Calculated properties

Compound & Symmetry & Theory & Result \\
\hline
Ni6GeB2 & Immm & DFT (r2SCAN) & mean Bader basin volume (Ni) 10.2 Å³; mean Bader basin volume (Ge) 12.0 Å³; mean Bader basin volume (B) 6.9 Å³ \\
KBiP4O12 & P21 & DFT (r2SCAN) & mean Bader basin volume (K) 19.6 Å³; mean Bader basin volume (Bi) 16.4 Å³; mean Bader basin volume (P) 2.9 Å³; mean Bader basin volume (O) 16.3 Å³ \\
Ni3GaAl2 & P4/mmm & DFT (r2SCAN) & mean Bader basin volume (Ni) 15.7 Å³; mean Bader basin volume (Ga) 12.0 Å³; mean Bader basin volume (Al) 5.8 Å³ \\
RbK2AcI6 & R3 & r2SCAN+rVV10 & mean Bader basin volume (Rb) 30.2 Å³; mean Bader basin volume (K) 23.1 Å³; mean Bader basin volume (Ac) 27.4 Å³; mean Bader basin volume (I) 60.6 Å³ \\
Ca6Mg3Ag & P21/m & DFT (r2SCAN) & mean Bader basin volume (Ca) 19.6 Å³; mean Bader basin volume (Mg) 51.5 Å³; mean Bader basin volume (Ag) 50.9 Å³ \\
Ba2RhTaO6 & P63/mmc & DFT (r2SCAN) & mean Bader basin volume (Ba) 21.6 Å³; mean Bader basin volume (Rh) 11.5 Å³; mean Bader basin volume (Ta) 9.0 Å³; mean Bader basin volume (O) 12.3 Å³ \\
Sc6AuC4 & Cmcm & DFT (r2SCAN) & mean Bader basin volume (Sc) 10.5 Å³; mean Bader basin volume (Au) 31.2 Å³; mean Bader basin volume (C) 18.7 Å³ \\
K2YGaBr6 & R3 & r2SCAN+rVV10 & mean Bader basin volume (K) 22.7 Å³; mean Bader basin volume (Y) 14.7 Å³; mean Bader basin volume (Ga) 23.5 Å³; mean Bader basin volume (Br) 42.9 Å³ \\
PdRuO4 & P21/c & DFT (r2SCAN) & mean Bader basin volume (Pd) 11.1 Å³; mean Bader basin volume (Ru) 10.4 Å³; mean Bader basin volume (O) 10.5 Å³ \\
Mg2In3Ga & Pmm2 & DFT (r2SCAN) & mean Bader basin volume (Mg) 8.1 Å³; mean Bader basin volume (In) 31.4 Å³; mean Bader basin volume (Ga) 27.5 Å³ \\
Ca2CoC4 & Ibam & DFT (r2SCAN) & mean Bader basin volume (Ca) 12.7 Å³; mean Bader basin volume (Co) 12.6 Å³; mean Bader basin volume (C) 14.7 Å³ \\
FeCo3Ir & C2/m & DFT (r2SCAN) & mean Bader basin volume (Fe) 10.4 Å³; mean Bader basin volume (Co) 10.7 Å³; mean Bader basin volume (Ir) 17.4 Å³ \\